Calculated properties

Formula & Symmetry & Theory & Remark & Energy relative to the R-3 structure [meV/atom] \\
\hline
HgMoF6 & No. 225 & PET-MAD-S 1.6 (machine-learned potential) & doubtful: it includes the strain energy of another functional's geometry & 28.99 \\